| Compound | Symmetry | System | Functional | Remark | Bi 4f core-level shift with respect to Bi_Si in the +1 charge state [eV] |
|---|---|---|---|---|---|
| diamond cubic Si | Fd-3m | Bi on Si's site next to interstitial F, charge 0, atom: Bi with 4 Si at 2.62 to 2.75 Å, part of the defect | PBEsol ΔSCF on r2SCAN geometries | such values missed their lab check, which had only other elements; one k-point can split like atoms by about 0.3 eV; the frozen core may make Bi's shifts too large | -0.58 |